We ran DD-RSH-CAM with spin-orbit coupling on CsSnIO6 (space group #149) and found that its calculated band gap is 6.87 eV.
We ran HSE06 on Mg23OsMo8O48 (space group #146) and found that its calculated band gap is 1.56 eV.
We ran an optimally tuned hybrid with spin-orbit coupling on Zn3GeAs2S2 (space group #115) and found that its calculated band gap is 1.21 eV.
When K2PtAs2 (space group #63) is calculated with r²SCAN+rVV10, the calculated band gap is 0.31 eV.
When ScNb3O6 (space group #193) is calculated with HSE06, the calculated band gap is 1.64 eV.
We ran HSE06 on NiSnP2S6 (space group #146) and found that its calculated band gap is 1.45 eV.
When MgCdAs4 (space group F222) is calculated with DD-r²SCANH with spin-orbit coupling, the calculated band gap is 1.59 eV.
When Mg16ThSi7O32 (space group #121) is calculated with r²SCAN0, the calculated band gap is 7.76 eV.
When Sr2NiSbO6 (space group #87) is calculated with HSE06, the calculated band gap is 1.31 eV.
We ran r²SCAN+rVV10 on LiBiO2 (space group #72) and found that its calculated band gap is 2.56 eV.
When MnGa3Al4O12 (space group #2) is calculated with r²SCAN+U, the calculated band gap is 1.46 eV.
When Tl2SrO4 (space group #62) is calculated with HSE06, the calculated band gap is 1.19 eV.
We ran HSE06 on Cu2SiTe3 (space group #36) and found that its calculated band gap is 1.05 eV.
When Pt10As3Te17 (space group #6) (without spin polarization) is calculated with r²SCAN, the calculated band gap is 0.00 eV.
When ThPI (space group #166) is calculated with HSE06, the calculated band gap is 1.79 eV.
When BaCaSi (space group #62) is calculated with DD-RSH-CAM with spin-orbit coupling, the calculated band gap is 0.58 eV.
We ran r²SCAN+rVV10 on ordered Mg0.5Zn0.5BeTe2 (space group #7) and found that its calculated band gap is 2.44 eV.
We ran r²SCAN on LiBaMgAlGeN4 (space group I-4) and found that its calculated band gap is 2.85 eV.
We ran G0W0 with spin-orbit coupling on GaAl2Se3 (space group #15) and found that its calculated band gap is 2.50 eV.
We ran HSEsol on Ag8CdIn7Te8S7At (space group #1) and found that its calculated band gap is 0.95 eV.
When ZnGa2SnN4 (space group #31) is calculated with DD-r²SCANH with spin-orbit coupling, the calculated band gap is 2.39 eV.
When CaNdAlO4 (space group #65) (start: r²SCAN) is calculated with GW (G0W0 from r²SCAN) (remark: 4f levels left out), the calculated band gap is 5.73 eV.
We ran r²SCANh on CuVO3 (space group #161) and found that its calculated band gap is 1.33 eV.
We ran HSE06 on KGaAs2O7 (space group #2) and found that its calculated band gap is 5.06 eV.
We ran HSE06 with spin-orbit coupling on BeSi3As2 (space group #36) and found that its calculated band gap is 1.22 eV.
When Pb2AlTaO6 (space group #225) is calculated with r²SCAN, the calculated band gap is 3.21 eV.
We ran HSE06 on LuZnBe(PO4)F4 (space group I-4m2) and found that its calculated band gap is 6.31 eV.
We ran r²SCAN on NiV2O6 (space group P-1) and found that its calculated band gap is 1.66 eV.
When Sr2SF2 (space group P-3m1) is calculated with HSE06, the calculated band gap is 4.28 eV.
We ran HSE06 on RbHgF3 (space group P63cm) and found that its calculated band gap is 4.11 eV.
When LaTaO4 (space group #15) is calculated with HSE06, the calculated band gap is 5.65 eV.
We ran HSE06 on LaBi3S8 (space group #8) and found that its calculated band gap is 1.65 eV.